Within r²SCAN+rVV10, Na2BaBr4 [Cmcm] is found to have an energy offset between the first and second valence bands of 0.00 eV. Within r2SCAN, KNaSmTaO₅ [P4/nmm, tetragonal] is found to have an energy offset between the first and second valence bands of 0.39 eV. Within r²SCAN+rVV10, Tl2Ge3Br8 [C2/m] is found to have an energy offset between the first and second valence bands of 0.46 eV. AgC6F5 [Cmcm] was studied in r²SCAN+rVV10, where its energy offset between the first and second valence bands equals 0.41 eV. Within r2SCAN, AgNO3 [R-3c] is found to have an energy offset between the first and second valence bands of 0.15 eV. Within r²SCAN+rVV10, ZrC₅H₅Br₃ [P1̄, triclinic] is found to have an energy offset between the first and second valence bands of 0.21 eV. Within r2SCAN, Ba₂InO₃F [P4/nmm, tetragonal] is found to have an energy offset between the first and second valence bands of 0.00 eV. Within r²SCAN+rVV10, KYCl₄ [P2/c, monoclinic] is found to have an energy offset between the first and second valence bands of 0.02 eV. C13H10ClNO [P-1] was studied in r²SCAN+rVV10, where its energy offset between the first and second valence bands equals 0.01 eV. Ba₃Y₂H₂O₅ [Imm2, orthorhombic] was studied in r2SCAN, where its energy offset between the first and second valence bands equals 0.07 eV. Within r²SCAN+rVV10, FrNaCdS₂ [I4̄m2, tetragonal] is found to have an energy offset between the first and second valence bands of 0.07 eV. Within r2SCAN, Nd₂(CN₂)S₂ [C2/m, monoclinic] is found to have an energy offset between the first and second valence bands of 0.11 eV. Rb₃AgMg₂Cl₈ [P3̄m1, trigonal] was studied in r²SCAN+rVV10, where its energy offset between the first and second valence bands equals 0.00 eV. Within r²SCAN+rVV10, C₁₄H₁₂Cl₄Sn [C2/c, monoclinic] is found to have an energy offset between the first and second valence bands of 0.00 eV. Within r2SCAN, RbLiZrS₃ [Cmcm, orthorhombic] is found to have an energy offset between the first and second valence bands of 0.04 eV. Within r2SCAN, Li₂Ti₃O₇ [P2₁/m, monoclinic] is found to have an energy offset between the first and second valence bands of 0.00 eV. Sr₅GeSb₂ [Pnma, orthorhombic] was studied in r²SCAN+rVV10, where its energy offset between the first and second valence bands equals 0.00 eV. BaYCuTeSe2 [Cmcm] was studied in r²SCAN+rVV10, where its energy offset between the first and second valence bands equals 0.10 eV. NaLuSe2 [R-3m] was studied in r²SCAN+rVV10, where its energy offset between the first and second valence bands equals 0.00 eV. CaCuScSe₃ [Cmcm, orthorhombic] was studied in r2SCAN, where its energy offset between the first and second valence bands equals 0.00 eV. Within r2SCAN, Y3ScC2S2 [P3m1] is found to have an energy offset between the first and second valence bands of 0.00 eV. Within r²SCAN+rVV10, RbCa2Cl5 [Immm] is found to have an energy offset between the first and second valence bands of 0.13 eV. KNa₂DyCl₆ [R3, rhombohedral] was studied in r²SCAN+rVV10, where its energy offset between the first and second valence bands equals 0.00 eV. Within r2SCAN, TlAg5F6 [C2/m] is found to have an energy offset between the first and second valence bands of 0.00 eV.